Calculated properties

crystal	space group	theory	result
KCd4P3	R-3m, no. 166	HSE06	calculated band-gap energy 0.6 eV
SrCa7Pd2	Fm-3m	r2SCAN	spectral width of the transparent region above the lowest plasmon frequency 0.00 eV; width of the photon-energy interval showing hyperbolic behaviour 0.00 eV; C* (CIE L*C*h) 12; CIE 1976 lightness (L*) 88; a* value -5; yellowness (b*) 10
NeIn	P-3m1, no. 164	rev-vdW-DF2	crystallographic density Dx 4.10 g/cm3; DOS(EF) 0.27 per eV per atom
Na2Ti(BO3)2	R-3	HSE06	calculated band-gap energy 4.7 eV